First-principles data

Q: What does GGA-PBEsol give for Zn₄Nb₃Hf in I4/mmm?
A: The bulk modulus is 149 GPa.

Q: What does GGA-PBEsol give for PdAgTi₄Zr₆ in I4/mmm?
A: The bulk modulus is 113 GPa.